Computed values

formula  symmetry  system  method  remark  E_surf [J/m^2]
MgZr2O5(510) surface  #15  -  DFT-r2SCAN  perhaps lowered by a distortion  1.17
BaSn3S4  P21/m  (100) surface  r2SCAN+rVV10  -  0.37
Ba2Cu2O3(001) surface  #12  -  DFT-r2SCAN  -  0.57
Zr2ON2  C2/m  (20-1) surface  DFT-r2SCAN  -  1.22